Computed values

Within RPBE, Co$_2$MoB$_4$ in Immm (remark: not checked against measurements) is found to have a (ħω_p,a)² of 13.4 eV², a squared Drude plasma frequency (ħω_p)² along b of 18.5 eV² and a square of the intraband plasma energy along the c axis of 10.2 eV².